Simulation summary

crystal  experiment  theory  remark  result
Pt3Sn/6H-SiC (000-1) Schottky junction  -  r2SCAN with HSE06 band edges  this method failed its lab check  electron Schottky barrier 0.87 eV; hole Schottky barrier 2.04 eV
fcc Au (111)/trigonal BaSb2O6 (10-11)  -  r2SCAN+rVV10 with HSE06 band edges  this method failed a lab check: a barrier's change between two metals on one substrate  electron Schottky barrier 1.49 eV; hole Schottky barrier 3.38 eV
cubic ZrMo2 (100)/hexagonal GaN (11-20)  -  r2SCAN+rVV10 with HSE06 band edges  this method failed a lab check: a barrier's change between two metals on one substrate  electron Schottky barrier 1.03 eV; hole Schottky barrier 2.17 eV
ScNi2/O-terminated diamond (100) Schottky junction  -  r2SCAN with HSE06 band edges  this method failed its lab check  electron Schottky barrier 3.84 eV; hole Schottky barrier 1.46 eV
TiPt8/GaSb (110) Schottky junction  -  r2SCAN with HSE06 band edges  this method failed its lab check  electron Schottky barrier 0.52 eV; hole Schottky barrier 0.01 eV
Re (0001)–wurtzite-structured AlN (10−10) interface  -  r2SCAN+rVV10 with HSE06 band edges  -  electron Schottky barrier 2.94 eV
P63/mmc Lu(0001) on Fm-3m ZrO2(111)  -  r2SCAN+rVV10 with HSE06 band edges  this method failed a lab check: a barrier's change between two metals on one substrate  electron Schottky barrier 0.44 eV; hole Schottky barrier 4.56 eV
Pmmn Ag3Sn(100) on P6/mmm Li3N(11-20)  -  r2SCAN+rVV10 with HSE06 band edges  this method failed a lab check: a barrier's change between two metals on one substrate  electron Schottky barrier 0.57 eV; hole Schottky barrier 1.44 eV
tetragonal ZrS (001)/monoclinic V2O5 (001)  -  r2SCAN+rVV10 with HSE06 band edges  this method failed a lab check: a barrier's change between two metals on one substrate  electron Schottky barrier 0.33 eV; hole Schottky barrier 2.50 eV
Ni3Si/Si (110) Schottky junction, with segregated Pt  -  r2SCAN with HSE06 band edges  this method failed its lab check  electron Schottky barrier 0.66 eV; hole Schottky barrier 0.46 eV
cubic TiIr3 (100)/tetragonal Cu2CdSiTe4 (001)  -  r2SCAN+rVV10 with HSE06 band edges  this method failed a lab check: a barrier's change between two metals on one substrate  electron Schottky barrier 0.90 eV; hole Schottky barrier 0.24 eV
hexagonal TiB2 (10-11)/monoclinic VS4 (11-1)  -  r2SCAN+rVV10 with HSE06 band edges  this method failed a lab check: a barrier's change between two metals on one substrate  electron Schottky barrier 1.04 eV; hole Schottky barrier 0.51 eV
cubic MgAg (110)/cubic CdTe (110)  -  r2SCAN+rVV10 with HSE06 band edges  this method failed a lab check: a barrier's change between two metals on one substrate  electron Schottky barrier 0.25 eV; hole Schottky barrier 1.04 eV
TiIr/4H-SiC (0001) Schottky junction  -  r2SCAN with HSE06 band edges  this method failed its lab check  electron Schottky barrier 1.17 eV; hole Schottky barrier 1.97 eV
β′-TaRu (110)/monoclinic HgCdO2 (100)  -  r2SCAN+rVV10 with HSE06 band edges  this method failed a lab check: a barrier's change between two metals on one substrate  electron Schottky barrier 0.15 eV; hole Schottky barrier 1.70 eV
ScGa2/AlN (10-10) Schottky junction  -  r2SCAN with HSE06 band edges  this method failed its lab check  electron Schottky barrier 2.04 eV; hole Schottky barrier 3.57 eV
ScNi/Ge (100) Schottky junction  -  r2SCAN with HSE06 band edges  this method failed its lab check  electron Schottky barrier 0.26 eV; hole Schottky barrier 0.39 eV
Zr5Ge3 on AlSb(110)  -  r2SCAN with HSE06 band edges  this method failed its lab check  electron Schottky barrier 0.81 eV; hole Schottky barrier 0.77 eV
Pnma PtSi(011) on Fd-3m Si(111)  PtSi on Si: Schottky barrier for electrons = 0.87 eV ((100) face, n-type), Schottky barrier for holes = 0.2 eV (300 K, back-sputtered surface, I-V)  r2SCAN+rVV10 with HSE06 band edges  this method failed a lab check: a barrier's change between two metals on one substrate  electron Schottky barrier 0.84 eV; hole Schottky barrier 0.28 eV
NbPt2/ZnTe (001) Schottky junction  -  r2SCAN with HSE06 band edges  this method failed its lab check  electron Schottky barrier 1.34 eV; hole Schottky barrier 0.62 eV
Cd on InAs(001)  -  r2SCAN with HSE06 band edges  this method failed a lab check: a barrier's change between two contacts on one III–V crystal; this method failed a lab check: a barrier's change between two nitrides or other such compounds on Si or Ge  electron Schottky barrier -0.23 eV; hole Schottky barrier 0.48 eV
NiAs on H-terminated diamond(001)  -  r2SCAN with HSE06 band edges  this method failed its lab check  electron Schottky barrier 4.89 eV; hole Schottky barrier 0.41 eV
PdSi/In2AsP (001) Schottky junction  -  r2SCAN with HSE06 band edges  this method failed a lab check: a barrier's change between two contacts on one III–V crystal; this method failed a lab check: a barrier's change between two nitrides or other such compounds on Si or Ge  electron Schottky barrier 0.05 eV; hole Schottky barrier 0.70 eV
YB12/AlN (0001) Schottky junction  -  r2SCAN with HSE06 band edges  this method failed its lab check  electron Schottky barrier 4.04 eV; hole Schottky barrier 1.57 eV